r²SCAN gives tetragonal Ta2B (ditantalum boride) in I4/mcm, No. 140 a shear modulus G of 194 GPa and an elastic modulus of 466 GPa.